Boltzmann equation in PET-MAD (on a structure that the potential relaxed and DFT didn't) gives La2O2Se [I4/mmm] (temperature: 300) a phonon mean free path at which the normalized cumulative κL reaches 0.5 (BTE with an MLFF, T = 300 K) of 21.7 nm. Boltzmann equation in PET-OMAD (on a structure that the potential relaxed and DFT didn't) predicts that LT-GePtTi (temperature: 300) has a phonon mean free path at which the normalized cumulative κL reaches 0.5 (BTE with an MLFF, T = 300 K) of 134.4 nm.